First-principles data

Calculations on the (0 1 1) surface of potassium pentachlorooxomolybdate(V) [Pnma, No. 62] (top layer KCl, then Cl and OCl) with r2SCAN+rVV10 yield a tensile surface stress averaged over directions of 0.0 N/m.

Calculations on the (1 0 4̄) surface of Ba₂GeTe₂Se₂ [P2₁/m, No. 11] (top layer Ba₀.₅Te₀.₅ (out of Ba₂GeTe₂Se₂), then half a plane of Ba₂GeTe₂Se₂, Ba₁.₅GeTe₁.₅Se₂ (out of Ba₂GeTe₂Se₂) and Ba₂GeTe₂Se₂, from the bulk band edges) with HSE yield an ionization energy of 3.75 eV.

Calculations on the (0 0 1) surface of BaIrZnGa₂ [P4/mmm, No. 123] (top layer half a plane of BaZn, then IrGa₂) with r²SCAN yield a work function of 2.76 eV.

Calculations on bismuth on the copper site in BiCuO₂ [P2₁/m, No. 11] (Δμ at the growth limit of lowest defect ΔHf) with r2SCAN+rVV10 with HSE06 band edges (remark: further charges may be stable) yield a formation energy with Fermi level in mid gap of 1.36 eV.

Calculations on a neutral barium vacancy defect in barium hexafluorostannate [R3̄, No. 148] (Ba-rich growth conditions) with r²SCAN yield a unrelaxed formation energy of 16.73 eV and a change of net moment of 2 μB.

With r2SCAN+U, we obtain for the (1 1 1̄) surface of FeP₃O₁₁ [C2/c, No. 15] (top layer O, then half a plane of O, O, P, half a plane of O, O, O and P) a moment within spheres of topmost atoms (Fe) of 4.00 μB.

Calculations on the (001) surface of Rb2Pt(CN)4 [Imma] (ending in 2 N over half a plane of Rb and 2 C) with r²SCAN yield a filled surface states above valence top of 0.55 eV and a tensile surface stress averaged over directions of 0.3 N/m.

With r²SCAN, we obtain for the (0 0 1) surface of Ca₂(Se₂O₅)(SeO₃) [P1̄, No. 2] (top layer O, then SeO, from the bulk band edges) an ionization energy of 6.63 eV.

With DD-RSH-CAM, we obtain for oxygen at the sulfur position in rock-salt strontium monosulfide a transition level above valence band (+2/0) of 0.90 eV and a transition level below conduction band (+2/0) of 3.37 eV.

Calculations on the (1 1 0) surface of La₃Au₃Bi₄ [I4̄3d, No. 220] (top layer half a plane of Bi, then LaAu) with r2SCAN+rVV10 yield a surface energy of 1.09 J/m².

With r²SCAN, we obtain for the (100) surface of Ni3Sb [Pmmn] (ending in Ni3Sb over Ni3Sb) a surface energy of 1.30 J/m².

Calculations on the (101̄1) surface of Zn₂GaCr₃Te₈ [R3̄m, No. 166] (top layer half a plane of Cr, then Zn) with r2SCAN+rVV10 yield a moment within spheres of topmost atoms (Cr) of 3.80 μB.

With HSE, we obtain for an oxygen vacancy defect in K₃VO₃S [P2₁/m, No. 11] (crystallographic site 4f, (x, y, z) = (0.05, 0.52, 0.24)) a transition level above valence band (+1/0) of 2.31 eV and a transition level below conduction band (+1/0) of 2.03 eV.

Calculations on F on O's site next to F on O's site in wurtzite BeO [P63mc] with HSE yield a metastable transition level above valence band (-1/-2) of 8.23 eV and a metastable transition level below conduction band (-1/-2) of 1.35 eV.

With HSE, we obtain for a disordered solid solution of CdSe₀.₅S₀.₅ [P6₃mc, No. 186] a calculated band gap of 1.85 eV.

Calculations on the (0 0 1) surface of Sr₂Mn(PO₄)(P₂O₇) [P2₁/c, No. 14] (top layer half a plane of O, then half a plane of O and P, from the bulk band edges) with HSE yield an ionization energy of 8.88 eV.

With r2SCAN+rVV10, we obtain for the (1 1 0) surface of Mg₃CdTe₄ [P4̄3m, No. 215] (top layer Mg₂Te₂, then MgCdTe₂ and, on the other side, top layer MgCdTe₂, then Mg₂Te₂) a mean surface energy of 0.45 J/m² and a mean tensile surface stress averaged over directions of 0.2 N/m.

Calculations on the (0001) surface of Co₂Ga₂Ge [P3̄m1, No. 164] (top layer Ga, then Co) with r²SCAN yield a tensile surface stress averaged over directions of 2.7 N/m.

Calculations on the (1 0 0) surface of rubidium phosphinate [Pnma, No. 62] (top layer H, then RbPO₂, from the bulk band edges) with HSE yield an ionization energy of 6.82 eV.

Calculations on the carbon–boron complex (C(N)–B(N)) in hexagonal boron nitride with HSE (remark: B_N–C_N(-3) may not be converged) yield a binding energy (positive if they attract) (Fermi level at the conduction band's bottom) of -1.83 eV.

With r2SCAN+rVV10 with HSE06 band edges, we obtain for chlorine at the oxygen position in Bi(HSeO₃)(SeO₃) [Cc, No. 9] (Wyckoff position 4a at (0.24, 0.23, 0.13), chemical potentials most favourable to the defect) a formation energy with Fermi level at valence band top (charge +1) of -0.69 eV, a formation energy with Fermi level at valence band top (charge 0) of 1.64 eV and a formation energy with Fermi level at valence band top (charge -1) of 4.14 eV.

With HSE, we obtain for fluorine at the oxygen position in bismuthyl iodate [Pca2₁, No. 29] (crystallographic site 4a located at 0.24, 0.0, 0.74) a transition level above valence band (+1/-1) of 2.76 eV and a transition level below conduction band (+1/-1) of 0.79 eV.

With r2SCAN with HSE06 band edges, we obtain for aluminum at the magnesium position in dolomite (calcium magnesium dicarbonate) a unpaired electrons (charge +1) of 0.00, a unpaired electrons (charge -1) of 0.00, a unpaired electrons (charge -2) of 1 and a unpaired electrons (charge -3) of 0.00.

Calculations on N on O's site in Nb2P4O15 [P21] (site 2a at 0.48 0.77 0.72) with r2SCAN with HSE06 band edges yield a zero phonon line (electron capture at charge 0) of 2.93 eV, a relaxation energy (electron capture at charge 0) of 1.32 eV, a mean phonon energy (electron capture at charge 0) of 92 meV, a classical barrier to nonradiative capture (electron capture at charge 0) of 0.49 eV, an emission peak if radiative (electron capture at charge 0) of 1.61 eV and an emission width at 300 K (electron capture at charge 0) of 0.84 eV.